{"compound": "CuScO2", "space_group": "C2/m", "method": "DFT-r2SCAN", "elastic Debye temperature [K]": 465.0}
{"compound": "Ga4InBP6", "space_group": "#156", "method": "TASK", "hole mass (harmonic mean over directions) [m_e]": 0.318}
{"compound": "AlGa2AuIr2Ti3", "space_group": "#38", "method": "DFT-HSE06", "density of states within about 0.2 eV of the Fermi level [states/eV per atom]": 0.246}
{"compound": "PdLaSi", "space_group": "#194", "method": "DFT-r2SCAN", "volume [Å³/atom]": 22.5}
{"compound": "CdAgCaSi2", "space_group": "#119", "method": "DFT-r2SCAN", "density [g/cm³]": 5.232, "mean distance to the nearest neighbour [Å]": 2.633, "lattice constant a [Å]": 4.294, "lattice constant c [Å]": 10.90, "mean distance from the Cd site to its 4 nearest neighbours [Å]": 2.664}
{"compound": "HgMgTe2", "space_group": "#115", "system": "+1% biaxial strain in the (001) plane, other dimensions held", "method": "DFT-r2SCAN", "energy relative to the unstrained cell [meV/atom]": 1.800, "mean in-plane stress, positive in tension [GPa]": 0.809}
{"compound": "MoRh2Zn", "space_group": "I4/mmm", "method": "PBEsol+DMFT", "largest lasting moment of a d shell in the paramagnet [μB]": 0.275, "largest instantaneous moment of a d shell [μB]": 1.795, "mass enhancement of the quasiparticles": 1.226}
{"compound": "RbK3AuICl2", "space_group": "Pm", "method": "DFT-PBEsol", "static dielectric constant": 6.1}
{"compound": "HfLi2O3", "space_group": "#65", "method": "SCAN0", "theoretical smallest direct gap [eV]": 7.238}
{"compound": "AlGa2InP4", "space_group": "#115", "system": "-0.5% biaxial strain in the (001) plane", "method": "SevenNet-0 (machine-learned potential)", "energy relative to the unstrained cell [meV/atom]": 0.348, "mean in-plane stress, positive in tension [GPa]": -0.503}
{"compound": "ZnCd3Te3S", "space_group": "#25", "system": "+2% uniaxial strain along [001]", "method": "DFT-r2SCAN", "lowest optical phonon at the zone centre (negative if imaginary) [cm⁻¹]": 31.06}
{"compound": "Cu3Au-type SnPd3", "method": "SCAN", "theoretical band gap [eV]": 0.00}